DFT results

r²SCAN predicts that monoclinic H2 Mn2 N1 (C2/m) has a site magnetic moment (max.) of 3.13 Bohr magnetons, a saturation magnetic polarisation Js of 0.00 T, a magnitude of the spin polarization at the Fermi level of 0.0 % and a FM stabilisation energy against the most favourable competing order of -140.4 meV per magnetic atom. GGA-PBE predicts that Mn3Co3Ge2S (P-62m) has a site magnetic moment (max.) of 2.93 Bohr magnetons, a saturation magnetic polarisation Js of 1.08 T, a magnitude of the spin polarization at the Fermi level of 69 % and a FM stabilisation energy against the most favourable competing order of 34 meV per magnetic atom. r²SCAN gives cubic Ca1 La3 Ni4 O12 (Im-3) a site magnetic moment (max.) of 0.81 Bohr magnetons, a saturation magnetic polarisation Js of 0.16 T, a magnitude of the spin polarization at the Fermi level of 100 % and a FM stabilisation energy against the most favourable competing order of 65 meV per magnetic atom. r²SCAN gives cubic Co1 Rh1 Si1 V1 (F-43m) a site magnetic moment (max.) of 1.52 Bohr magnetons, a saturation magnetic polarisation Js of 0.71 T, a magnitude of the spin polarization at the Fermi level of 100 % and a FM stabilisation energy against the most favourable competing order of 77 meV per magnetic atom. r²SCAN+U gives tetragonal Cu1 F6 K1 Ni1 (P4/nmm) a site magnetic moment (max.) of 1.54 Bohr magnetons, a saturation magnetic polarisation Js of 0.00 T and a magnitude of the spin polarization at the Fermi level of 0.0 %. r²SCAN+U predicts that monoclinic Cl5 F2 Mn2 Na3 (C2/m) has a site magnetic moment (max.) of 4.19 Bohr magnetons, a saturation magnetic polarisation Js of 0.00 T and a FM stabilisation energy against the most favourable competing order of -21.9 meV per magnetic atom. r²SCAN gives FeMoO4 (F-43m) a site magnetic moment (max.) of 3.36 Bohr magnetons, a saturation magnetic polarisation Js of 0.31 T and a FM stabilisation energy against the most favourable competing order of 27 meV per magnetic atom. r²SCAN gives hexagonal Cd1 Gd1 Pt1 (P-62m) a site magnetic moment (max.) of 7.14 Bohr magnetons, a saturation magnetic polarisation Js of 1.32 T, a magnitude of the spin polarization at the Fermi level of 26 % and a FM stabilisation energy against the most favourable competing order of 11 meV per magnetic atom.